Computed values

Formula	Symmetry	Functional	Remark	Result
Cu3Au3As2	No. 69	DFT-PBEsol	-	harmonic mean of the directional hole effective masses 0.449 m₀; highest Gamma-point phonon wavenumber of the calculated cell 340.1 cm^-1
BaAlGaO4	No. 9	DFT-PBEsol	-	E_form -2.7 eV atom⁻¹
InGa4PSb4	No. 160	DFT-r2SCAN	-	E_form -0.2 eV atom⁻¹
KRb3BeP2	No. 160	DFT-r2SCAN	-	computed band-gap energy 1.4 eV
LuZrCu2Ga2	No. 187	r2SCAN+D3(BJ)+SOC	-	mean atomic volume 17 Å³ per atom
Mn5Pt	No. 65	AM05	doubtful: it includes the strain energy of another functional's geometry	E_form 0.0 eV atom⁻¹
TaNbAu3	No. 63	DFT-HSE06	-	density of states within about 0.4 eV of the Fermi energy 0.528 states/eV per atom; enthalpy of mixing ΔH_mix from the I4/mmm end members Nb2Au3 and Ta2Au3 -4.858 meV/atom
YCo2SiP	No. 107	DFT-HSE06	-	magnetic moment per atom 0.3 μB per atom